Calculated properties

crystal & space group & case & method & remark & result \\
\hline
diamond cubic Si & Fd-3m & Zn on Si's site, charge 0, spin 1, about C3v symmetry, nucleus: Si with 4 Si at 2.36 to 2.37 Å, 5.94 Å from the atom with the most spin, mean of 6 alike & r2SCAN on HSE06 geometries & the ground state is unsure; sensitive to the k-mesh; the isotropic part lacks core polarization & isotropic hyperfine constant a(²⁹Si) -7.19 MHz; b(²⁹Si) (A∥ = a + 2b) -2.23 MHz \\
monoclinic P21/c HfO₂ with 3.12% cation-site Cd doping and 1.56% of O sites vacant for charge compensation & - & fully relaxed, single Hf₃₁CdO₆₃ SQS & LDA & not checked against measurements & shortest pseudocubic lattice parameter 5.057 angstrom; intermediate-length cell edge in the pseudocubic setting 5.143 angstrom; max(apc, bpc, cpc) 5.227 angstrom \\
thermal atomic layer deposition of iridium on the Ir(211) surface from IrCp(C2H4)2 followed by O₂ and then H₂ & - & doses: 10 Pa for 2 s then 100 Pa for 10 s then 100 Pa for 10 s, with 5 s purges & a mean-field microkinetic model on r2SCAN+rVV10//rev-vdW-DF2 (worse than guessing on published processes) & this model missed its lab check; every site acts as a step edge in the model; the precursor already loosens a ligand as it lands; the model has no sink for the precursor's carbon, so any that stays limits growth; no growth of Ir, with solid C favoured; that may be false, as this functional puts deposition too far uphill; a gap in growth may be false, as a full layer can jam in the model & net GPC (Ir, 100 °C) 0.00 atoms/nm² \\
a-SiO₂ (4.1 OH/nm²) & - & reaction Mo(C6H6)2 → Mo(C6H6)* + C6H6, supercell area 1.45 nm², p_gas = 10 Pa & transition-state theory on rev-vdW-DF2//r2SCAN+rVV10 & this method missed its lab check on sticking probabilities; a lower path may exist; a structure isn't fully relaxed; one patch of a glass that a learned potential made; the adsorbed product is no minimum; the products lie above the transition state; the slab has a lower form; with estimated vibrations & lg(r_net / s⁻¹) per site, competing pathways excluded, T = 150 °C -23.8; lg(r_net / s⁻¹) per site, competing pathways excluded, T = 250 °C -18.7; lg(r_net / s⁻¹) per site, competing pathways excluded, T = 350 °C -15.2; lg(r_net / s⁻¹) per site, competing pathways excluded, T = 450 °C -12.7 \\
gas-phase reaction Mo(NtBu)2(Me-amd)2 + NH3 → Mo(NtBu)2(NH2)(Me-amd) + HMe-amd & - & Me-amd: N,N'-dimethylacetamidinato & ωB97M-V//PBE0-D3(BJ) & not checked against measurements & enthalpy change of the reaction at 298 K 44.9 kJ/mol; Gibbs free energy of reaction at 298 K and 1 bar 33 kJ/mol; Gibbs free energy of reaction at 500 K and 1 bar 22 kJ/mol; Gibbs free energy of reaction at 700 K and 1 bar 10 kJ/mol \\
Rh & Fm3̄m, no. 225 & unsupported (110) film with a thickness of 0.67 nm, made, 5 layers of atoms, upper face decorated with ordered chlorine adatoms (9.8 nm⁻²), J ∥ [11̄0], T = 300 K & r2SCAN & not checked against measurements; magnetic here, unlike the bulk, perhaps spuriously; functionals differ widely on its moments; the adsorbed atoms are so close that they probably repel and overlap & ballistic Landauer conductance per width 14.7 G₀/nm; ballistic conductance normalised to cross-sectional area 1.69 ×10¹⁵ S/m²; bulk-normalized ballistic conductance per area 0.730; conductivity relative to bulk at the same constant relaxation time 0.541; majority-spin ballistic conductance fraction G_maj/(G_maj + G_min) 57 %; ballistic conductance normalized to the clean-film value in the same crystallographic direction 1.09 \\
the reaction CCO* → C2* + O* on Mo(110) & - & - & rev-vdW-DF2 & this method missed its lab check & Ea from the adsorbed reactant 0.53 eV \\
monoclinic HfO₂ & - & pair made of a nitrogen atom occupying an oxygen lattice site and a silicon atom occupying a hafnium lattice site, charge +2, spin 1/2, on the O site with 3 Hf at a mean 2.08 Å, about C1 symmetry, nucleus: O with 1 N at 1.36 Å and 2 Hf at 2.07 to 2.18 Å, 1.36 Å from the atom with the most spin & HSE06 & - & smallest-magnitude principal value of the ¹⁷O hyperfine tensor 10.6 MHz; principal component of A(¹⁷O) with the second-largest magnitude 14.3 MHz; oxygen-17 hyperfine interaction tensor eigenvalue farthest from zero -82.2 MHz; A_iso^core(¹⁷O) 24.4 MHz \\